Calculations on Pb_Sn in L12 Pd3Sn (1-in-8 replacement) with GGA-PBEsol yield a theoretical energy separation between the highest filled and lowest empty states of 0.000 eV.
With HSE, we obtain for neutral Vac_As (3-fold site) in YHfCoAs2 (No. 186) (periodic cell with 30 atoms) a theoretical energy separation between the highest filled and lowest empty states of 0.000 eV.
Calculations on Al_Si (site 12 of 14) in GeSi7 (No. 160) (1-in-42 replacement) with HSE yield a theoretical energy separation between the highest filled and lowest empty states of 0.000 eV.
Calculations on neutral Vac_Sb (site 1 of 4) in InGa4AlSb6 (No. 8) (periodic cell with 36 atoms) with r²SCAN yield a theoretical energy separation between the highest filled and lowest empty states of 0.000 eV.
With r2SCANh, we obtain for Ru_V (site 3 of 4) in SrV4O10 (No. 2) (1-in-8 replacement) a theoretical energy separation between the highest filled and lowest empty states of 1.839 eV, a M_tot per cell of 5 Bohr magnetons and a maximum site-projected spin moment of 0.985 Bohr magnetons.
With DSH, we obtain for neutral Zn_i in Cd2Zn4S3Se3 (No. 156) (periodic cell with 48 atoms) a theoretical energy separation between the highest filled and lowest empty states of 0.000 eV.
With LDA, we obtain for Bi_Ga (site 1 of 2) in gallium monoselenide (No. 187) (25% Bi-doped) a theoretical energy separation between the highest filled and lowest empty states of 0.000 eV.
Calculations on Si substituting for As in Cs2Sr2PAs (P4mm) (25% Si) with PBEsol+SOC yield a theoretical energy separation between the highest filled and lowest empty states of 0.029 eV.
Calculations on Zn_Ga in SC16 gallium monoarsenide (1-in-16 replacement) with LDA yield a theoretical energy separation between the highest filled and lowest empty states of 0.000 eV.
With vdW-DF-cx, we obtain for neutral Vac_Zn (site 6 of 6) in MgZn6Te7 (No. 160) (periodic cell with 42 atoms) a theoretical energy separation between the highest filled and lowest empty states of 0.000 eV.
Calculations on neutral Sb_Ga in GaAl3Sb4 (No. 156) (periodic cell with 32 atoms) with GGA-PBEsol yield a theoretical energy separation between the highest filled and lowest empty states of 0.120 eV.
With HSE, we obtain for Sn_Bi (3-fold site) in Bi2Te2S (No. 2) (1-in-12 replacement) a theoretical energy separation between the highest filled and lowest empty states of 0.000 eV.
With GGA-PBEsol, we obtain for Sn substituting for Te in chalcopyrite CuGaTe2 (I-42d) (1 in 16) a theoretical energy separation between the highest filled and lowest empty states of 0.000 eV.
Calculations on HgZn3S3Te (No. 8) with PBEsol+D3(BJ) yield a theoretical energy separation between the highest filled and lowest empty states of 0.000 eV.
Calculations on Ge_Ga in In3Ga2AlAs6 (No. 25) (1-in-4 replacement) with r²SCAN yield a theoretical energy separation between the highest filled and lowest empty states of 0.000 eV.
With revM06, we obtain for Se substituting for Br in Rb2TeBr4I2 (I4/m) (1 in 20) a theoretical energy separation between the highest filled and lowest empty states of 2.479 eV, a M_tot per cell of 1 Bohr magnetons and a maximum site-projected spin moment of 0.544 Bohr magnetons.